Computed values

At the r2SCAN+rVV10 level, Tl3HfS2 [R3m] shows a net moment of 0.00 μB per atom. At the r²SCAN level, Mo2O [C2/m] shows a net moment of 0.00 μB per atom. At the r2SCAN+D4 level, WMo6 [R-3m] shows a net moment of 0.00 μB per atom. According to PBEsol, Zr2MoN2 [P4/nmm] has a net moment of 0.00 μB per atom. At the r2SCAN+U level, YNi4In3O14 [R-3m] shows a net moment of 0.00 μB per atom. According to r²SCAN, Bi4Ta6Nb12O13 [P4mm] has a net moment of 0.01 μB per atom. At the r²SCAN level, MnBe6C2N2 [R-3m] shows a net moment of 0.00 μB per atom. At the r2SCAN+U level, Rb3CuO3 [P2_1/c] shows a net moment of 0.00 μB per atom. At the r2SCAN+U level, V2SiO4 [Imma] shows a net moment of 0.00 μB per atom. At the HSE06 level, Cs3CdGaO4 [P212121] shows a net moment of 0.00 μB per atom. According to r²SCAN, MnGeO4 [Cmmm] has a net moment of 0.00 μB per atom. According to r²SCAN, BaLaScZrO6 [P2_1] has a net moment of 0.00 μB per atom. According to r2SCAN+rVV10, Cd17Ge2Te17 [Pmm2] has a net moment of 0.00 μB per atom. At the r²SCAN level, GeSi [P-3m1] shows a net moment of 0.00 μB per atom. According to rev-vdW-DF2, Pb2BiAsF4 [P3m1] has a net moment of 0.00 μB per atom. According to r²SCAN, chalcopyrite cadmium germanium diphosphide has a net moment of 0.00 μB per atom.